* Ag₆Cl₂SSe (space group P1, triclinic): r2SCAN meta-GGA effective hole mass at 24 degrees from the direction perpendicular to the a–c plane 1.0 m₀, hole effective mass along a direction 11° from [101] 2.0 m₀, hole effective mass along a direction 20° from [111̄] 2.7 m₀
* Br₃Cu₃P₄S₃ (space group Pnma, orthorhombic): r2SCAN meta-GGA E_above_hull 14 meV/atom, cohesive energy per atom 3.26 eV per atom, D_calc 3.51 g/cc
* Ni₂YZr (space group P2₁/m, monoclinic): r2SCAN meta-GGA elastic tensor component C44 34.5 GPa, elastic tensor component C55 21.1 GPa, elastic tensor component C66 45.2 GPa, elastic tensor component C15 4.1 GPa, elastic tensor component C25 6.6 GPa, elastic tensor component C35 -4.0 GPa
* Ag2Cl2F (space group Cc): r2SCAN meta-GGA cell volume per atom 20.2 Å³/atom